First-principles data

When K2NiF4-type Ca2SiO4 is calculated with Boltzmann equation in the hybrid HSE06, the coherence fraction κC/κL at 300 K (HSE06, BTE) is 3.07 %, the κL anisotropy (max/min) at 300 K from the HSE06 phonon BTE is 1.37, the lowest principal lattice thermal conductivity κ_lat at T = 300 K with the HSE06 hybrid functional is 12.3 W/(m·K), the mean ratio of phonon linewidth to phonon frequency at 300 K from the Boltzmann equation with HSE06 force constants is 1.68 % and the HSE06-BTE ⟨κl⟩ at 300 K is 15.33 W/(m·K).
We ran Boltzmann equation in the hybrid HSE06 on BaZrN2 (#129) and found that its coherence fraction κC/κL at 300 K (HSE06, BTE) is 3.64 %, its κL anisotropy (max/min) at 300 K from the HSE06 phonon BTE is 1.94, its smallest principal value of the HSE06 BTE lattice thermal conductivity tensor at 300 K is 2.92 W/(m·K), its mean ratio of phonon linewidth to phonon frequency at 300 K from the Boltzmann equation with HSE06 force constants is 2.21 % and its κl,avg (HSE06, T = 300 K) is 4.75 W/(m·K).
We ran Boltzmann equation in the hybrid HSE06 on BaSi6ON8 (#44) and found that its coherence fraction κC/κL at 300 K (HSE06, BTE) is 2.20 %, its mode-averaged phonon linewidth normalized by frequency at 300 K with the HSE06 hybrid functional is 0.7 % and its κl,avg (HSE06, T = 300 K) is 14.93 W/(m·K).
When ZnGaAsS (#160) is calculated with Boltzmann equation in the hybrid HSE06, the coherence fraction κC/κL at 300 K (HSE06, BTE) is 0.52 %, the κL anisotropy (max/min) at 300 K from the HSE06 phonon BTE is 1.02, the smallest principal value of the HSE06 BTE lattice thermal conductivity tensor at 300 K is 19.70 W/(m·K), the mean ratio of phonon linewidth to phonon frequency at 300 K from the Boltzmann equation with HSE06 force constants is 1.41 % and the κl,avg (HSE06, T = 300 K) is 20.01 W/(m·K).
We ran Boltzmann equation in the hybrid HSE06 on ThSn2O6 (#12) and found that its coherence fraction κC/κL at 300 K (HSE06, BTE) is 3.10 %, its κL anisotropy (max/min) at 300 K from the HSE06 phonon BTE is 1.51, its smallest principal value of the HSE06 BTE lattice thermal conductivity tensor at 300 K is 7.44 W/(m·K), its mean ratio of phonon linewidth to phonon frequency at 300 K from the Boltzmann equation with HSE06 force constants is 2.01 % and its κl,avg (HSE06, T = 300 K) is 9.15 W/(m·K).
When TlYTe4 (P4/nbm) is calculated with Boltzmann equation in the hybrid HSE06, the coherence fraction κC/κL at 300 K (HSE06, BTE) is 16.30 %, the κL anisotropy (max/min) at 300 K from the HSE06 phonon BTE is 3.35, the smallest principal value of the HSE06 BTE lattice thermal conductivity tensor at 300 K is 0.22 W/(m·K), the mean ratio of phonon linewidth to phonon frequency at 300 K from the Boltzmann equation with HSE06 force constants is 4.29 %, the HSE06-BTE ⟨κl⟩ at 300 K is 0.57 W/(m·K) and the isotropically averaged κph for 20 nm grains at 300 K at the HSE06 level is 0.405 W/(m·K).
When Cu2Mg(PO4)2 (#1) is calculated with Boltzmann equation in the hybrid HSE06, the coherence fraction κC/κL at 300 K (HSE06, BTE) is 4.06 % and the mean ratio of phonon linewidth to phonon frequency at 300 K from the Boltzmann equation with HSE06 force constants is 1.67 %.
When Bi2SiO5 (#36) is calculated with Boltzmann equation in the hybrid HSE06, the coherence fraction κC/κL at 300 K (HSE06, BTE) is 24.88 %, the κL anisotropy (max/min) at 300 K from the HSE06 phonon BTE is 3.00, the smallest principal value of the HSE06 BTE lattice thermal conductivity tensor at 300 K is 1.03 W/(m·K), the mean ratio of phonon linewidth to phonon frequency at 300 K from the Boltzmann equation with HSE06 force constants is 4.49 % and the κl,avg (HSE06, T = 300 K) is 1.88 W/(m·K).
We ran Boltzmann equation in the hybrid HSE06 on Bi2Mg4O9 (#165) and found that its coherence fraction κC/κL at 300 K (HSE06, BTE) is 5.57 %, its κL anisotropy (max/min) at 300 K from the HSE06 phonon BTE is 1.19, its smallest principal value of the HSE06 BTE lattice thermal conductivity tensor at 300 K is 6.93 W/(m·K), its mean ratio of phonon linewidth to phonon frequency at 300 K from the Boltzmann equation with HSE06 force constants is 1.51 % and its κl,avg (HSE06, T = 300 K) is 7.38 W/(m·K).
We ran Boltzmann equation in the hybrid HSE06 on α-SrSiO3 (#15) and found that its coherence fraction κC/κL at 300 K (HSE06, BTE) is 15.01 %, its lattice thermal conductivity anisotropy κ_max/κ_min at 300 K (HSE06) is 1.4, its lowest principal lattice thermal conductivity κ_lat at T = 300 K with the HSE06 hybrid functional is 2.07 W/(m·K), its mode-averaged phonon linewidth normalized by frequency at 300 K with the HSE06 hybrid functional is 2.8 % and its HSE06-BTE ⟨κl⟩ at 300 K is 2.38 W/(m·K).
When LuInO3 (#185) is calculated with Boltzmann equation in the hybrid HSE06, the coherence fraction κC/κL at 300 K (HSE06, BTE) is 6.00 %, the κL anisotropy (max/min) at 300 K from the HSE06 phonon BTE is 1.15, the lowest principal lattice thermal conductivity κ_lat at T = 300 K with the HSE06 hybrid functional is 8.39 W/(m·K), the mean ratio of phonon linewidth to phonon frequency at 300 K from the Boltzmann equation with HSE06 force constants is 2.20 % and the HSE06-BTE ⟨κl⟩ at 300 K is 8.80 W/(m·K).
When LiNi3O4 (#12) is calculated with Boltzmann equation in the hybrid HSE06, the coherence fraction κC/κL at 300 K (HSE06, BTE) is 7.13 % and the mean ratio of phonon linewidth to phonon frequency at 300 K from the Boltzmann equation with HSE06 force constants is 2.19 %.
We ran Boltzmann equation in the hybrid HSE06 on Zr2O(AsO4)2 (#12) and found that its coherence fraction κC/κL at 300 K (HSE06, BTE) is 9.31 %, its κL anisotropy (max/min) at 300 K from the HSE06 phonon BTE is 2.11, its smallest principal value of the HSE06 BTE lattice thermal conductivity tensor at 300 K is 3.27 W/(m·K), its mean ratio of phonon linewidth to phonon frequency at 300 K from the Boltzmann equation with HSE06 force constants is 2.15 % and its κl,avg (HSE06, T = 300 K) is 4.99 W/(m·K).
When SrO2 (Immm) is calculated with Boltzmann equation in the hybrid HSE06, the coherence fraction κC/κL at 300 K (HSE06, BTE) is 3.87 %, the lattice thermal conductivity anisotropy κ_max/κ_min at 300 K (HSE06) is 1.59, the lowest principal lattice thermal conductivity κ_lat at T = 300 K with the HSE06 hybrid functional is 4.17 W/(m·K), the mode-averaged phonon linewidth normalized by frequency at 300 K with the HSE06 hybrid functional is 6.9 % and the HSE06-BTE ⟨κl⟩ at 300 K is 5.26 W/(m·K).
When Ca4CdS5 (#160) is calculated with Boltzmann equation in the hybrid HSE06, the coherence fraction κC/κL at 300 K (HSE06, BTE) is 2.96 %, the κL anisotropy (max/min) at 300 K from the HSE06 phonon BTE is 2.83, the smallest principal value of the HSE06 BTE lattice thermal conductivity tensor at 300 K is 2.78 W/(m·K), the mean ratio of phonon linewidth to phonon frequency at 300 K from the Boltzmann equation with HSE06 force constants is 1.63 % and the κl,avg (HSE06, T = 300 K) is 6.2 W/(m·K).
When Ca2Al2O5 (#46) is calculated with Boltzmann equation in the hybrid HSE06, the coherence fraction κC/κL at 300 K (HSE06, BTE) is 17.22 %, the κL anisotropy (max/min) at 300 K from the HSE06 phonon BTE is 1.34, the lowest principal lattice thermal conductivity κ_lat at T = 300 K with the HSE06 hybrid functional is 4.48 W/(m·K), the mean ratio of phonon linewidth to phonon frequency at 300 K from the Boltzmann equation with HSE06 force constants is 3.72 % and the HSE06-BTE ⟨κl⟩ at 300 K is 5.25 W/(m·K).
When La3AlO6 (#36) is calculated with Boltzmann equation in the hybrid HSE06, the coherence fraction κC/κL at 300 K (HSE06, BTE) is 14.85 %, the κL anisotropy (max/min) at 300 K from the HSE06 phonon BTE is 2.02, the smallest principal value of the HSE06 BTE lattice thermal conductivity tensor at 300 K is 1.87 W/(m·K), the mode-averaged phonon linewidth normalized by frequency at 300 K with the HSE06 hybrid functional is 2.8 % and the HSE06-BTE ⟨κl⟩ at 300 K is 2.73 W/(m·K).
When MgCN2 (#166) is calculated with Boltzmann equation in the hybrid HSE06, the coherence fraction κC/κL at 300 K (HSE06, BTE) is 1.19 %, the κL anisotropy (max/min) at 300 K from the HSE06 phonon BTE is 1.31, the smallest principal value of the HSE06 BTE lattice thermal conductivity tensor at 300 K is 19.80 W/(m·K), the mean ratio of phonon linewidth to phonon frequency at 300 K from the Boltzmann equation with HSE06 force constants is 1.18 % and the κl,avg (HSE06, T = 300 K) is 21.8 W/(m·K).
When BeZnSn2As4 (#121) is calculated with Boltzmann equation in the hybrid HSE06, the coherence fraction κC/κL at 300 K (HSE06, BTE) is 0.39 %, the κL anisotropy (max/min) at 300 K from the HSE06 phonon BTE is 1.24, the smallest principal value of the HSE06 BTE lattice thermal conductivity tensor at 300 K is 18.19 W/(m·K), the mean ratio of phonon linewidth to phonon frequency at 300 K from the Boltzmann equation with HSE06 force constants is 0.48 % and the κl,avg (HSE06, T = 300 K) is 21.0 W/(m·K).
We ran Boltzmann equation in the hybrid HSE06 on monoclinic InTaO4 and found that its coherence fraction κC/κL at 300 K (HSE06, BTE) is 2.86 %, its κL anisotropy (max/min) at 300 K from the HSE06 phonon BTE is 1.70, its lowest principal lattice thermal conductivity κ_lat at T = 300 K with the HSE06 hybrid functional is 9.10 W/(m·K), its mean ratio of phonon linewidth to phonon frequency at 300 K from the Boltzmann equation with HSE06 force constants is 1.47 % and its HSE06-BTE ⟨κl⟩ at 300 K is 12.16 W/(m·K).
We ran Boltzmann equation in the hybrid HSE06 on Ag2MgSiSe3S (#8) and found that its coherence fraction κC/κL at 300 K (HSE06, BTE) is 12.64 %, its κL anisotropy (max/min) at 300 K from the HSE06 phonon BTE is 1.29, its smallest principal value of the HSE06 BTE lattice thermal conductivity tensor at 300 K is 0.96 W/(m·K), its mean ratio of phonon linewidth to phonon frequency at 300 K from the Boltzmann equation with HSE06 force constants is 4.78 % and its κl,avg (HSE06, T = 300 K) is 1.09 W/(m·K).
When Gd5Y3O12 (#24) is calculated with Boltzmann equation in the hybrid HSE06, the coherence fraction κC/κL at 300 K (HSE06, BTE) is 6.23 % and the mean ratio of phonon linewidth to phonon frequency at 300 K from the Boltzmann equation with HSE06 force constants is 1.62 %.
We ran Boltzmann equation in the hybrid HSE06 on SrCaPb (#62) and found that its coherence fraction κC/κL at 300 K (HSE06, BTE) is 5.00 %, its κL anisotropy (max/min) at 300 K from the HSE06 phonon BTE is 1.14, its smallest principal value of the HSE06 BTE lattice thermal conductivity tensor at 300 K is 1.26 W/(m·K), its mean ratio of phonon linewidth to phonon frequency at 300 K from the Boltzmann equation with HSE06 force constants is 1.60 % and its κl,avg (HSE06, T = 300 K) is 1.33 W/(m·K).
We ran Boltzmann equation in the hybrid HSE06 on rhombohedral Al4C3 and found that its coherence fraction κC/κL at 300 K (HSE06, BTE) is 1.17 %, its κL anisotropy (max/min) at 300 K from the HSE06 phonon BTE is 1.02, its smallest principal value of the HSE06 BTE lattice thermal conductivity tensor at 300 K is 28.88 W/(m·K), its mean ratio of phonon linewidth to phonon frequency at 300 K from the Boltzmann equation with HSE06 force constants is 1.19 % and its κl,avg (HSE06, T = 300 K) is 29.3 W/(m·K).
When CaV4O10 (#25) is calculated with Boltzmann equation in the hybrid HSE06, the coherence fraction κC/κL at 300 K (HSE06, BTE) is 9.70 % and the mode-averaged phonon linewidth normalized by frequency at 300 K with the HSE06 hybrid functional is 2.5 %.
When ordered Mg0.5Zn0.5S (#115) is calculated with Boltzmann equation in the hybrid HSE06, the coherence fraction κC/κL at 300 K (HSE06, BTE) is 0.53 %, the κL anisotropy (max/min) at 300 K from the HSE06 phonon BTE is 1.25, the smallest principal value of the HSE06 BTE lattice thermal conductivity tensor at 300 K is 14.92 W/(m·K), the mean ratio of phonon linewidth to phonon frequency at 300 K from the Boltzmann equation with HSE06 force constants is 0.94 %, the HSE06-BTE ⟨κl⟩ at 300 K is 17.45 W/(m·K) and the isotropically averaged κph for 20 nm grains at 300 K at the HSE06 level is 4.56 W/(m·K).
We ran Boltzmann equation in the hybrid HSE06 on Y4Zr3O12 (#2) and found that its coherence fraction κC/κL at 300 K (HSE06, BTE) is 9.50 %, its lattice thermal conductivity anisotropy κ_max/κ_min at 300 K (HSE06) is 1.34, its lowest principal lattice thermal conductivity κ_lat at T = 300 K with the HSE06 hybrid functional is 5.34 W/(m·K), its mode-averaged phonon linewidth normalized by frequency at 300 K with the HSE06 hybrid functional is 2.2 % and its HSE06-BTE ⟨κl⟩ at 300 K is 6.21 W/(m·K).
We ran Boltzmann equation in the hybrid HSE06 on RbCuMnS2 (#119) and found that its coherence fraction κC/κL at 300 K (HSE06, BTE) is 6.78 % and its mean ratio of phonon linewidth to phonon frequency at 300 K from the Boltzmann equation with HSE06 force constants is 5.11 %.
Measurements on La2O2S (P-3m1) find a thermal conductivity of 0.05 W/(cm K), or 5 W/(m K) (hexagonal, single crystal). When hexagonal La2O2S (P-3m1) is calculated with Boltzmann equation in the hybrid HSE06, the coherence fraction κC/κL at 300 K (HSE06, BTE) is 1.00 %, the κL anisotropy (max/min) at 300 K from the HSE06 phonon BTE is 1.42, the smallest principal value of the HSE06 BTE lattice thermal conductivity tensor at 300 K is 7.94 W/(m·K), the mean ratio of phonon linewidth to phonon frequency at 300 K from the Boltzmann equation with HSE06 force constants is 1.80 % and the κl,avg (HSE06, T = 300 K) is 10.2 W/(m·K).
We ran Boltzmann equation in the hybrid HSE06 on La2BeO4 (#62) and found that its coherence fraction κC/κL at 300 K (HSE06, BTE) is 9.00 %, its κL anisotropy (max/min) at 300 K from the HSE06 phonon BTE is 1.90, its smallest principal value of the HSE06 BTE lattice thermal conductivity tensor at 300 K is 2.98 W/(m·K), its mean ratio of phonon linewidth to phonon frequency at 300 K from the Boltzmann equation with HSE06 force constants is 2.90 %, its HSE06-BTE ⟨κl⟩ at 300 K is 3.92 W/(m·K) and its isotropically averaged κph for 20 nm grains at 300 K at the HSE06 level is 1.77 W/(m·K).
When CdGeAsP (#24) is calculated with Boltzmann equation in the hybrid HSE06, the coherence fraction κC/κL at 300 K (HSE06, BTE) is 1.00 %, the κL anisotropy (max/min) at 300 K from the HSE06 phonon BTE is 1.10, the smallest principal value of the HSE06 BTE lattice thermal conductivity tensor at 300 K is 8.88 W/(m·K), the mean ratio of phonon linewidth to phonon frequency at 300 K from the Boltzmann equation with HSE06 force constants is 1.00 % and the κl,avg (HSE06, T = 300 K) is 9.37 W/(m·K).
We ran Boltzmann equation in the hybrid HSE06 on La4AuTe3 (#65) and found that its coherence fraction κC/κL at 300 K (HSE06, BTE) is 3.23 % and its mean ratio of phonon linewidth to phonon frequency at 300 K from the Boltzmann equation with HSE06 force constants is 0.79 %.